Q: What does DFT (r2SCAN) give for W (Im-3m) (under a constant hydrostatic tension of 2 GPa, in shear on (112) along [-1-11], other stresses relaxed, stress and strain counted from the hydrostatic state)?
A: The separation of the neighboring tungsten atoms pulled apart most when sheared to 17.5% strain is 3.467 angstrom, the separation of the neighboring tungsten atoms pulled apart most when sheared to 19.2% strain is 3.499 angstrom and the separation of the neighboring tungsten atoms pulled apart most when sheared to 21% strain is 3.532 angstrom.